First-principles data

## Sc5InN6 [P-3m1]
DFT-PBEsol results
shear modulus (Hill average): 143.3 GPa
Young's modulus (Hill average): 349.5 GPa
elastic constant C11: 419.6 GPa
elastic constant C12: 108.4 GPa

## GaBP<sub>2</sub> [P3m1, #156]
PET-MAD-S 1.6 (machine-learned potential) results
shear modulus (Hill average): 80.72 GPa
Young's modulus (Hill average): 195.3 GPa
elastic constant C11: 212.9 GPa
elastic constant C12: 56.65 GPa
elastic constant C13: 43.40 GPa
elastic constant C33: 305.9 GPa

## ordered In<sub>0.5</sub>Ga<sub>0.5</sub>Sb<sub>0.25</sub>As<sub>0.75</sub> [Pm, #6]
PET-MAD-S 1.6 (machine-learned potential) results
shear modulus (Hill average): 29.12 GPa
Young's modulus (Hill average): 74.15 GPa
highest zone-centre vibration of the computed cell: 254.3 cm⁻¹
energy of mixing from InGaSb2 and InGaAs2 in the R3m structure: 21.19 meV/atom
Poisson's ratio (Hill average): 0.273
Vickers hardness (empirical estimate): 4.397 GPa

## ZrSnGe<sub>2</sub>O<sub>8</sub> [P-1, #2]
rigid-ion Morse (force field) results
shear modulus (Hill average): 131.1 GPa
Young's modulus (Hill average): 338.9 GPa
highest zone-centre vibration of the computed cell: 871.2 cm⁻¹
Poisson's ratio (Hill average): 0.293
longitudinal speed of sound in a polycrystal: 8.212 km/s
transverse speed of sound in a polycrystal: 4.442 km/s

## Li2CuMo2O8 [P-1]
PET-OMat-S (machine-learned potential) results
shear modulus (Hill average): 41.55 GPa
Young's modulus (Hill average): 103.9 GPa
highest zone-centre vibration of the computed cell: 800.6 cm⁻¹
Poisson's ratio (Hill average): 0.250
longitudinal speed of sound in a polycrystal: 5.239 km/s
transverse speed of sound in a polycrystal: 3.025 km/s

## TaVRu<sub>2</sub> [P4/mmm, #123]
PET-MAD-S 1.6 (machine-learned potential) results
shear modulus (Hill average): 62.15 GPa
Young's modulus (Hill average): 169.0 GPa
elastic constant C11: 351.6 GPa
elastic constant C12: 110.8 GPa
elastic constant C13: 144.4 GPa
elastic constant C33: 304.9 GPa

## InGaS3 [R32]
DFT-PBE results
shear modulus (Hill average): 23.90 GPa
Young's modulus (Hill average): 64.94 GPa
elastic constant C11: 122.5 GPa
elastic constant C12: 71.51 GPa
elastic constant C13: 45.64 GPa

## ordered ZnS<sub>0.2</sub>Se<sub>0.8</sub> [I-4m2, #119]
Stillinger-Weber (force field) results
shear modulus (Hill average): 29.89 GPa
Young's modulus (Hill average): 78.51 GPa
elastic constant C11: 108.1 GPa
elastic constant C12: 45.36 GPa
elastic constant C13: 55.11 GPa
elastic constant C33: 104.3 GPa

## HfTaSi<sub>4</sub> [C2/m, #12]
MACE-MPA-0 (machine-learned potential) results
shear modulus (Hill average): 106.2 GPa
Young's modulus (Hill average): 262.2 GPa
highest zone-centre vibration of the computed cell: 433.0 cm⁻¹
Poisson's ratio (Hill average): 0.235
longitudinal speed of sound in a polycrystal: 6.002 km/s
transverse speed of sound in a polycrystal: 3.533 km/s

## ordered Na<sub>0.5</sub>Li<sub>0.5</sub>Ta<sub>0.5</sub>Nb<sub>0.5</sub>O<sub>3</sub> [R3, #146]
SevenNet-0 (machine-learned potential) results
shear modulus (Hill average): 31.53 GPa
Young's modulus (Hill average): 82.15 GPa
elastic constant C11: 168.1 GPa
elastic constant C12: 84.32 GPa
elastic constant C13: 23.44 GPa
elastic constant C33: 86.88 GPa

## ordered InP<sub>0.25</sub>As<sub>0.75</sub> [Pmm2, #25]
DFT-PBE results
remark: doubtful
shear modulus (Hill average): 22.62 GPa
Young's modulus (Hill average): 59.12 GPa
Poisson's ratio (Hill average): 0.307
Vickers hardness (empirical estimate): 3.416 GPa
longitudinal speed of sound in a polycrystal: 3.969 km/s
transverse speed of sound in a polycrystal: 2.096 km/s

## Mg3ZnSe3S [P4/mmm]
SevenNet-l3i5 (machine-learned potential) results
shear modulus (Hill average): 34.95 GPa
Young's modulus (Hill average): 89.69 GPa

## half-Heusler LiCdAs [F-43m, #216]
PET-OMAD-S (machine-learned potential) results
shear modulus (Hill average): 27.99 GPa
Young's modulus (Hill average): 70.27 GPa
elastic constant C11: 78.59 GPa
elastic constant C12: 32.55 GPa
elastic constant C44: 31.89 GPa
Poisson's ratio (Hill average): 0.256

## Pd<sub>2</sub>Co<sub>3</sub>NiO<sub>6</sub> [C2/m, #12]
PET-OMat-S (machine-learned potential) results
shear modulus (Hill average): 71.76 GPa
Young's modulus (Hill average): 188.6 GPa
Poisson's ratio (Hill average): 0.314
longitudinal speed of sound in a polycrystal: 6.045 km/s
transverse speed of sound in a polycrystal: 3.148 km/s
elastic Debye temperature: 480.4 K

## ScAl2Ru3 [P-3m1]
PET-MAD-S 1.6 (machine-learned potential) results
shear modulus (Hill average): 82.98 GPa
Young's modulus (Hill average): 215.5 GPa
highest zone-centre vibration of the computed cell: 306.9 cm⁻¹
energy of mixing from ScRu and AlRu in the Pm-3m structure: 13.15 meV/atom
Poisson's ratio (Hill average): 0.298
longitudinal speed of sound in a polycrystal: 6.097 km/s

## InGa2B3N3P3 [P31m]
DFT-PBE results
shear modulus (Hill average): 100.2 GPa
Young's modulus (Hill average): 244.6 GPa
highest zone-centre vibration of the computed cell: 862.8 cm⁻¹
energy of mixing from InBNP and GaBNP in the P3m1 structure: -3.361 meV/atom

## SnZnSe<sub>2</sub> [R3m, #160]
DFT (LDA) results
shear modulus (Hill average): 17.25 GPa
Young's modulus (Hill average): 43.90 GPa
elastic constant C11: 78.69 GPa
elastic constant C12: 26.95 GPa
elastic constant C13: 14.45 GPa

## ordered HfGe<sub>0.5</sub>Si<sub>0.5</sub>O<sub>4</sub> [I-4, #82]
DFT-PBE results
shear modulus (Hill average): 92.95 GPa
Young's modulus (Hill average): 244.4 GPa
elastic constant C11: 403.8 GPa
elastic constant C12: 180.8 GPa
elastic constant C13: 135.1 GPa
elastic constant C33: 301.5 GPa

## SnSi2Ge3 [P3m1]
DFT-PBEsol results
shear modulus (Hill average): 43.17 GPa
Young's modulus (Hill average): 106.8 GPa
elastic constant C11: 127.8 GPa
elastic constant C12: 39.66 GPa
elastic constant C13: 32.20 GPa
elastic constant C33: 145.4 GPa

## ordered Hf<sub>0.5</sub>Zr<sub>0.5</sub>Ge<sub>0.5</sub>Si<sub>0.5</sub>O<sub>4</sub> [I-4, #82]
DFT-PBEsol results
shear modulus (Hill average): 100.4 GPa
Young's modulus (Hill average): 264.3 GPa
elastic constant C11: 429.1 GPa
elastic constant C12: 192.1 GPa
elastic constant C13: 148.3 GPa
elastic constant C33: 344.6 GPa

## Co<sub>4</sub>Ni<sub>3</sub>Cu<sub>5</sub> [Pmm2, #25]
PET-OMat-S (machine-learned potential) results
shear modulus (Hill average): 68.02 GPa
Young's modulus (Hill average): 180.9 GPa
Poisson's ratio (Hill average): 0.330
longitudinal speed of sound in a polycrystal: 5.451 km/s
transverse speed of sound in a polycrystal: 2.749 km/s
elastic Debye temperature: 410.0 K

## InAlO<sub>3</sub> [C2/m, #12]
MACE-MPA-0+D3(BJ) (machine-learned potential) results
shear modulus (Hill average): 65.72 GPa
Young's modulus (Hill average): 171.8 GPa
highest zone-centre vibration of the computed cell: 768.0 cm⁻¹
Poisson's ratio (Hill average): 0.307
longitudinal speed of sound in a polycrystal: 6.693 km/s
transverse speed of sound in a polycrystal: 3.530 km/s

## hexagonal AsBr5Mg4 [P-62m, no. 189]
PET-OMAD-S+D3(BJ) (machine-learned potential) results
shear modulus (Hill average): 7.89 GPa
Young's modulus (Hill average): 21.90 GPa
elastic constant C11: 40.53 GPa
elastic constant C12: 38.38 GPa
elastic constant C13: 12.83 GPa
elastic constant C33: 84.79 GPa

## ordered MgHf<sub>0.5</sub>Zr<sub>0.5</sub>TiO<sub>5</sub> [Cm, #8]
MACE-MPA-0+D3(BJ) (machine-learned potential) results
shear modulus (Hill average): 63.48 GPa
Young's modulus (Hill average): 166.4 GPa
highest zone-centre vibration of the computed cell: 728.0 cm⁻¹
energy of mixing from MgZrTiO5 and MgHfTiO5 in the Amm2 structure: 0.081 meV/atom
Poisson's ratio (Hill average): 0.310
longitudinal speed of sound in a polycrystal: 6.969 km/s

## CdHgZnTe<sub>3</sub> [Imm2, #44]
Stillinger-Weber (force field) results
shear modulus (Hill average): 17.78 GPa
Young's modulus (Hill average): 47.22 GPa
Poisson's ratio (Hill average): 0.328
longitudinal speed of sound in a polycrystal: 3.244 km/s
transverse speed of sound in a polycrystal: 1.641 km/s
elastic Debye temperature: 172.7 K

## ordered In<sub>0.125</sub>Ga<sub>0.375</sub>Al<sub>0.5</sub>P<sub>0.75</sub>As<sub>0.25</sub> [Pm, #6]
GFN1-xTB (tight binding) results
shear modulus (Hill average): 31.36 GPa
Young's modulus (Hill average): 81.57 GPa
highest zone-centre vibration of the computed cell: 397.4 cm⁻¹
energy of mixing from Ga2Al2P3As and In2Al2P3As in the Pm structure: -37.25 meV/atom

## ordered TaAs<sub>0.5</sub>P<sub>0.5</sub> [Imm2, #44]
PET-MAD-S 1.6 (machine-learned potential) results
shear modulus (Hill average): 105.1 GPa
Young's modulus (Hill average): 261.8 GPa

## Fe<sub>3</sub>Co<sub>4</sub>Ni<sub>5</sub> [Pm, #6]
SevenNet-0 (machine-learned potential) results
shear modulus (Hill average): 46.37 GPa
Young's modulus (Hill average): 125.9 GPa
Poisson's ratio (Hill average): 0.357

## Cd<sub>6</sub>Te<sub>5</sub>Se [Cm, #8]
PET-OMat-S (machine-learned potential) results
shear modulus (Hill average): 13.16 GPa
Young's modulus (Hill average): 35.18 GPa
highest zone-centre vibration of the computed cell: 162.0 cm⁻¹

## Te<sub>3</sub>Se<sub>5</sub> [Pm-3m, #221]
SevenNet-l3i5 (machine-learned potential) results
shear modulus (Hill average): 4.65 GPa
Young's modulus (Hill average): 13.66 GPa
elastic constant C11: 76.04 GPa
elastic constant C12: 69.22 GPa
elastic constant C44: 5.73 GPa
highest zone-centre vibration of the computed cell: 136.6 cm⁻¹

## YInGa2Al4O12 [R3]
SevenNet-0 (machine-learned potential) results
shear modulus (Hill average): 62.90 GPa
Young's modulus (Hill average): 170.0 GPa
highest zone-centre vibration of the computed cell: 707.0 cm⁻¹
energy of mixing from YGaAl2O6 and InGaAl2O6 in the R32 structure: -2.564 meV/atom
Poisson's ratio (Hill average): 0.351
longitudinal speed of sound in a polycrystal: 7.314 km/s

## fcc Pt
EAM (force field) results
shear modulus (Hill average): 42.99 GPa
Young's modulus (Hill average): 121.6 GPa
elastic constant C11: 264.8 GPa
elastic constant C12: 222.5 GPa
elastic constant C44: 68.95 GPa
Poisson's ratio (Hill average): 0.414
measured: shear modulus 62 GPa, Young's modulus 170 GPa (polycrystal, wire), C11 347 GPa (cubic, single crystal, 298 K), C12 250.7 GPa (single crystal, 300 K), C44 76.5 GPa (fcc), Poisson's ratio 0.39 (298 K, annealed)